First-principles data

HSE gives Nb_Pb in rock salt PbTe (Fm-3m, no. 225) (site fraction 1/16) a total magnetic moment per cell of 3 Bohr magnetons and a largest atomic spin magnetic moment of 2.056 Bohr magnetons.
r²SCAN predicts that P_S (5-fold site) in monoclinic Y2OS2 (P21/c, no. 14) (site fraction 1/16) has a total magnetic moment per cell of 1 Bohr magnetons and a largest atomic spin magnetic moment of 0.519 Bohr magnetons.
HSE gives Ru substituting for In in chalcopyrite CuInSe2 (I-42d) (1 in 8) a total magnetic moment per cell of 1 Bohr magnetons and a largest atomic spin magnetic moment of 0.934 Bohr magnetons.
mBEEF predicts that Y_Ba in tetragonal BaCrS2 (P4/nmm, no. 129) (site fraction 1/8) (remark: doubtful) has a total magnetic moment per cell of 0.178 Bohr magnetons and a largest atomic spin magnetic moment of 3.765 Bohr magnetons.
WC predicts that Cu_Ni in ilmenite NiTiO3 (Cu doping level: 12.5%) (remark: not the ground state; doubtful) has a total magnetic moment per cell of 13 Bohr magnetons and a largest atomic spin magnetic moment of 1.504 Bohr magnetons.
r2SCAN+rVV10 gives Li_i^{0} in monoclinic KTaO3 (C2/m, no. 12) (calculated in a cell of 30 atoms) a total magnetic moment per cell of 1 Bohr magnetons.
r²SCAN predicts that In_Si (6-fold site) in monoclinic HfGe2Si3N8 (C2/m, no. 12) (site fraction 1/6) (remark: doubtful) has a total magnetic moment per cell of 0.120 Bohr magnetons and a largest atomic spin magnetic moment of 0.010 Bohr magnetons.
r²SCAN gives Cr_Ga in delafossite AgGaO2 (R-3m, no. 166) (Cr doping level: 14.3%) a total magnetic moment per cell of 3.001 Bohr magnetons.
DFT-LDA gives Ge_Al in tetragonal CuAlCl4 (I-4, no. 82) (site fraction 1/5) a total magnetic moment per cell of 1 Bohr magnetons and a largest atomic spin magnetic moment of 0.178 Bohr magnetons.
HLE16 predicts that Ti_Ba in rhombohedral Ba2LaRuO6 (R-3, no. 148) (site fraction 1/8) (remark: not the ground state) has a total magnetic moment per cell of 10.01 Bohr magnetons and a largest atomic spin magnetic moment of 1.926 Bohr magnetons.
r2SCAN+rVV10 predicts that Mn_V (site 1 of 2) in rhombohedral V2CrGaO6 (R3, no. 146) (site fraction 1/8) has a total magnetic moment per cell of 6 Bohr magnetons and a largest atomic spin magnetic moment of 3.897 Bohr magnetons.
r²SCAN gives V_Ge^{0} in monoclinic YLuGe2O7 (C2, no. 5) (calculated in a cell of 33 atoms) a total magnetic moment per cell of 3.999 Bohr magnetons and a largest atomic spin magnetic moment of 0.900 Bohr magnetons.
GGA-PBEsol predicts that Ta substituting for Mo in a sheet of MgTeMoO6 (1 in 4) (remark: doubtful: the cell isn't fully relaxed) has a total magnetic moment per cell of 0.997 Bohr magnetons and a largest atomic spin magnetic moment of 0.212 Bohr magnetons.
r²SCAN predicts that a neutral In vacancy in InGaB2N4 (I-42m) (32-atom cell) has a total magnetic moment per cell of 3 Bohr magnetons and a largest atomic spin magnetic moment of 0.507 Bohr magnetons.
DSH predicts that V_Na^{0} in orthorhombic NaHSe (Ama2, no. 40) (calculated in a cell of 24 atoms) has a total magnetic moment per cell of 1 Bohr magnetons.
rVV10 gives Sb_S (site 3 of 7) in triclinic P2S7 (P-1, no. 2) (site fraction 1/28) a total magnetic moment per cell of 1 Bohr magnetons and a largest atomic spin magnetic moment of 0.276 Bohr magnetons.
r²SCAN predicts that Cr_Zr in rock salt ZrN (Cr doping level: 6.25%) (remark: doubtful) has a total magnetic moment per cell of 2.722 Bohr magnetons.
LDA+U gives V_O^{0} (next to 1 U) in a sheet of UB2O6 (calculated in a cell of 27 atoms) (remark: doubtful) a total magnetic moment per cell of 2 Bohr magnetons.
GGA-PBEsol predicts that cubic TaFe4Rh (F-43m, no. 216) has a total magnetic moment per cell of 26.65 Bohr magnetons and a largest atomic spin magnetic moment of 1.693 Bohr magnetons.
r2SCAN+rVV10 gives Ni_Be in wurtzite BeO (site fraction 1/36) a total magnetic moment per cell of 2 Bohr magnetons and a largest atomic spin magnetic moment of 1.553 Bohr magnetons.
GGA-PBEsol gives Hg_Ga in α-Ga2O3 (site fraction 1/16) a total magnetic moment per cell of 1 Bohr magnetons and a largest atomic spin magnetic moment of 0.187 Bohr magnetons.
r²SCAN predicts that Sn_Al in GdAlO3 perovskite (Pnma, no. 62) (site fraction 1/8) has a total magnetic moment per cell of 55 Bohr magnetons and a largest atomic spin magnetic moment of 6.656 Bohr magnetons.
r²SCAN gives MoGe5N8 (Pm) (middle pair) (remark: doubtful) a total magnetic moment per cell of 2 Bohr magnetons.
r²SCAN gives V_Na^{0} in tetragonal RbNaMg2Bi2 (P4mm, no. 99) (calculated in a cell of 24 atoms) (remark: doubtful) a total magnetic moment per cell of 0.333 Bohr magnetons and a largest atomic spin magnetic moment of 0.033 Bohr magnetons.
r2SCAN+rVV10 gives vanadium replacing molybdenum (8-fold site) in rhombohedral Ti2Mo3 (R-3m, no. 166) (site fraction 1/21) (remark: doubtful) a total magnetic moment per cell of 2.312 Bohr magnetons.
GGA-PBEsol predicts that Pd_Cu in 3R-LaCuO2 (site fraction 1/8) has a total magnetic moment per cell of 0.999 Bohr magnetons and a largest atomic spin magnetic moment of 0.379 Bohr magnetons.
N12 gives P_S (next to 3 Ba and 3 Pb) in trigonal BaPb2S3 (P-3m1, no. 164) (P doping level: 8.33%) (remark: doubtful: the moment doesn't fit the electron count, so bands are partly filled on this k-mesh) a total magnetic moment per cell of 0.667 Bohr magnetons and a largest atomic spin magnetic moment of 0.088 Bohr magnetons.
r²SCAN gives Mg_Ge in eulytine-type Bi4Ge3O12 (site fraction 1/6) a total magnetic moment per cell of 2 Bohr magnetons and a largest atomic spin magnetic moment of 0.144 Bohr magnetons.
r2SCAN+D3(BJ) gives Te_Cl (6-fold site) in tetragonal Cs2InCl5 (P4/mmm, no. 123) (site fraction 1/20) (remark: doubtful) a total magnetic moment per cell of 1 Bohr magnetons and a largest atomic spin magnetic moment of 0.543 Bohr magnetons.
HSE gives In_Mo in lacunar spinel Mo4AlS8 (F-43m, no. 216) (site fraction 1/8) a total magnetic moment per cell of 0.997 Bohr magnetons and a largest atomic spin magnetic moment of 0.225 Bohr magnetons.
r2SCAN+rVV10 gives Mn substituting for As (6-fold site) in As2Se3 (C2/m) (1 in 12) a total magnetic moment per cell of 4 Bohr magnetons and a largest atomic spin magnetic moment of 3.886 Bohr magnetons.
mBEEF gives vanadium replacing tellurium in a sheet of Te2SeO7 (site fraction 1/8) a total magnetic moment per cell of 1 Bohr magnetons and a largest atomic spin magnetic moment of 1.007 Bohr magnetons.